{"formula": "the gas-phase reaction [Sc(SMe)3]2 → 2 Sc(SMe)3", "xc": "r2SCAN-D4//PBE0-D3(BJ)", "remark": "not checked against measurements", "dissociation enthalpy at 298 K [kJ/mol]": 262.9}
{"formula": "wurtzite gallium mononitride", "case": "N_i-N_i, charge +2, Cs symmetry, local vibrational mode: the 6th highest of 8 found about its light atoms, mostly of atoms other than the defect's N and N, in a phonon gap", "xc": "DFT (r2SCAN)", "remark": "the defect has a further local mode, which wasn't calculated", "modal KE fraction (N neighbor, 1.36 Å from defect N)": 0.40, "modal KE fraction (N neighbor, 1.34 Å from defect N)": 0.39, "proportion of the vibrational mode's kinetic energy carried by the other atom of the defect's N pair": 0.05, "fractional contribution of one of the defect's two nitrogen atoms to the kinetic energy of the mode": 0.04, "mode KE fraction on one Ga (1.90 Å from defect N)": 0.03}
{"formula": "clean W(110) surface", "case": "reaction HCOOH → CHO2* + H* (by C-H scission), 1.13 nm² cell", "xc": "r2SCAN+rVV10", "dTS(C–H) of the bond cleaved in the reaction [Å]": 1.41, "lower limit of the transition-state imaginary frequency [cm-1]": 538, "zero-point energy of the transition state less that of the separated reactants [eV]": -0.14}
{"formula": "acetic acid adsorbed on a free monolayer of MoS2, with one top S in 16 missing", "case": "coverage 0.72 per nm², intact", "xc": "r2SCAN+rVV10", "total Bader charge summed over the adsorbate atoms, net of nuclear charge [e]": -0.02, "vacuum level shift upon adsorption [eV]": -0.30}
{"formula": "fluorine incorporated in place of oxygen in an amorphous In-Zn-O network (In-to-Zn ratio of 1 to 2)", "case": "charge +1, as a fluoride ion, with F bonded to Zn at 1.96 Å, Zn at 2.07 Å, In at 2.44 Å", "xc": "DFT (r2SCAN)", "remark": "a learned potential made the glass", "highest harmonic frequency from a partial Hessian of the defect atoms only [cm-1]": 375, "Bader charge of that F [e]": -0.79}
{"formula": "polar orthorhombic (Pca21) HfO2 with Si on 6.25% of the cation sites", "case": "clamped to the polar phase's (111) plane at 0% biaxial strain, in its own lowest orientation, one quasi-random Hf30Si2O64 cell", "xc": "r2SCAN+rVV10", "remark": "not checked against measurements", "energy relative to the polar o-phase (Pca2_1) film [meV per formula unit]": 0.0}
{"formula": "amorphous 5:1:6 indium-gallium-zinc oxide", "case": "Zn atom (bonded to 4 O; 3.82 Å from the defect) at an O vacancy holding two H (charge +2; as one H on metal and a hydroxyl; the missing O was bonded to 3 In; nearest metals In at 2.0 Å, In at 2.3 Å, In at 2.6 Å, In at 2.9 Å and In at 3.3 Å)", "xc": "HSE06 on r2SCAN geometries", "remark": "such values missed their lab check; a learned potential made the glass", "⁶⁷Zn NQCC (C_Q) [MHz]": 17.2}
{"formula": "beta-trisilicon tetranitride", "sg": "P63/m, No. 176", "case": "Si_i, net spin 0 μB at charge +2 and 1 μB at charge +1", "xc": "DFT (r2SCAN)", "remark": "such values missed their lab check", "0 K emission peak width (FWHM) for capture of a CBM electron by the +2 charge state [eV]": 0.47, "full width at half maximum of the emission band at 0 K for hole capture at charge +1 [eV]": 0.43}